## Y<sub>5</sub>TiN<sub>6</sub> in C2/m, (010) surface plane, slab thickness = 15.1 Å
HISS+SOC results
vacuum work function: 2.88 eV